Computed values

Compound & Space group & Functional & Result & measured \\
\hline
A-type Eu₂O₃ & No. 164 & DFT-PBEsol & density 8.329 g/cm³; mean distance to the nearest neighbour 2.313 Å; lattice constant a 3.735 Å; lattice constant c 5.808 Å; mean distance from the Eu site to its 7 nearest neighbours 2.404 Å & Eu2O3 (body-centred cubic, Ia-3): density = 7.42 g/cm³ \\
ordered FeGe₀.₂₅Si₀.₇₅ & No. 146 & DFT-PBEsol & lattice constant a 6.299 Å; lattice constant c 7.781 Å; density 7.085 g/cm³; mean distance to the nearest neighbour 2.290 Å; shortest distance from Fe to its first shell of neighbours 2.281 Å; longest distance from Fe to its first shell of neighbours 2.764 Å & - \\